First-principles data

crystal; case; method; Bader partial charge on the reacting Si atom in the transition-state structure [e]; Bader partial charge on the reacting Ru atom in the transition-state structure [e]
(101)-oriented α-cristobalite SiO2 capped with 4.9 OCH3 per nm² of surface; reaction RuO4 → RuO4* (with its Ru=O added across a bond of the surface's Si, which opens), 1.63 nm² supercell; r2SCAN+rVV10; 3.34; 2.44